Compound; Space group; System; experimental value; Theory; Calculated band-gap energy [eV]
orthorhombic Au2SiSe3; Cmc2_1; with the lattice vectors of Ag2SiSe3; -; HSE; 2.30
tetragonal Mo4VN4; I4/m; -; -; HSE; 0.00
tetragonal Pt5AuP; P4/mmm; -; -; SCAN; 0.00
rhombohedral Ba2PtNi3; R-3m; -; -; r²SCAN+rVV10; 0.00
Pb3Te2Br2; C2/m; -; -; r²SCAN0; 2.43
beta-V2O5; P21/m; +2% uniaxial strain along [010]; unstrained V2O5 (Pmmn): band gap = 2.23 eV; rev-vdW-DF2; 1.33
tetragonal LaFeSi; P4/nmm; -1.5% (100) biaxial strain; -; MN15-L; 0.00
rhombohedral CaIn2GeO6; R3; 80% unlike-species pairs, R3 ordering; -; HSE; 3.29
IrNi5; P-62m; at 4 GPa; -; GGA-PBEsol; 0.00
monoclinic C4H9N7; P2_1/m; at 6 GPa; -; HSEsol; 5.85
cubic Ca3GeO5; P-43m; -; -; GGA-PBEsol; 2.54
CsKCuBrCl6; P42/mmc; -; -; HSE; 1.49